DFT results

C14H11F2N3S in P-1; r2SCAN+rVV10; formation energy per atom -0.09 eV/atom
Y3Ag2Zn4 in C2/m; r2SCAN; mean net atomic charge of Y from Bader analysis 1.67 e; mean net atomic charge of Ag from Bader analysis -1.14 e; mean net atomic charge of Zn from Bader analysis -0.68 e
Gd3Mg2Au3Al in Amm2; r2SCAN; V/N 22.4 Å³/atom
CaCuAs2O7 in P21/c; r2SCAN; calculated E_g^dir 1.78 eV
CaLaSi3 in Cmcm; r2SCAN; absolute value of eQV_zz/h at the lanthanum nucleus 12.8 MHz; maximum lanthanum nuclear quadrupole resonance (NQR) frequency 2.60 MHz
In6Sn8S19 in P1, 119Sn Mössbauer spectrum; r2SCAN; average Mössbauer isomer shift (IS) referenced to CaSnO3 or SnO2 3.07 mm/s
SrPtAuSn2 in P4/nmm; r2SCAN; bandwidth of hyperbolic dispersion 0.00 eV; average interband ε₂ between 800 and 2500 nm 27
Ca2BiFeO6 in C2/m; r2SCAN+U; absolute value of eQV_zz/h at the bismuth nucleus 43.3 MHz; maximum bismuth nuclear quadrupole resonance (NQR) frequency 6.83 MHz; iron electric field gradient (V_zz) 1.64 ×10²¹ V/m²; EFG asymmetry parameter η at the Fe site 0.56
La4RuSn3 in Pmm2; r2SCAN; calculated band-gap energy (incl. SOC) 0.00 eV
BaSrAuGeSi2 in Fmmm; r2SCAN; total DOS at the Fermi energy calculated with SOC 0.13 per eV per atom
cubic cobalt(II,III) oxide; r2SCAN+U shifted to the HSE06 gap; direct-transition absorption onset at α = 10 × 10⁴ cm⁻¹ 3.56 eV; direct contribution to the absorption coefficient at 589 nm 0.00 per μm; ideal solar cell efficiency for a 0.5 μm thick absorber with direct absorption only 1.4 %
PdNb3S6 in P6_322; r2SCAN; electron occupation of the 4d subshell per palladium atom 8.9; Pd 4d-band center vs. E_F (occupied states) -3.29 eV; electron occupation of the 4d subshell per niobium atom 4.1; electron occupation of the 3p subshell per sulfur atom 4.4; S 3p-band center vs. E_F (occupied states) -4.01 eV